- ZnRh₂Ta (I4/mmm, No. 139): r2SCAN+SOC volume per atom 14.5 Å^3/atom
- In₂Mg₄N (I4₁/amd, No. 141): r2SCAN volume per atom 18.2 Å^3/atom
- Sc₇Y₃, thin (100)-oriented layer, approximately 8 Å thick, {110} in cubic notation, with zirconium replacing the outermost scandium: HSE06 electronic density of states near the Fermi level (within about 0.2 eV) 1.172 states/eV per atom
- SrLaPt2As2 (P-3m1): PET-OMat-S (machine-learned potential) (remark: without LO-TO splitting) highest-frequency Γ mode without LO–TO splitting 192 1/cm
- Co₂WMnTi₈ (C2/m, No. 12): MACE-MPA-0 (machine-learned potential) Debye temperature derived from elastic moduli 357.8 K
- AgNi₂Sc (P4/mmm, No. 123): r2SCAN+rVV10 electronic density of states near the Fermi level (within about 0.4 eV) 0.412 states/eV per atom
- NiVGe (Pnma, No. 62): PBEsol electronic density of states near the Fermi level (within about 0.4 eV) 0.891 states/eV per atom
- Ga₃Al₃Cu₂La₂ (C2, No. 5): WC electronic density of states near the Fermi level (within about 0.4 eV) 0.298 states/eV per atom
- AgPd₁₄Hf (P4/mmm, No. 123), neutral Pd vacancy (site 1 of 5), cell size N_atoms = 32: LDA electronic density of states near the Fermi level (within about 0.4 eV) 1.114 states/eV per atom
- MgTl2Cl4 (C2/m), (110) surface, 10.8 Å film: MS0 computed direct gap E_g,dir 4.058 eV
- ZrCs₂O₃ (Cmcm, No. 63), neutral Zr vacancy, cell size N_atoms = 36: PBEsol average outward movement of the atoms coordinating the defect site 0.276 angstrom, max. displacement of host atoms 0.378 angstrom
- Ba2Sr2O3 (Cmm2): MACE-MPA-0 (machine-learned potential) transverse wave speed c_T in a polycrystalline solid 1.669 km/s, Debye temperature derived from elastic moduli 178.6 K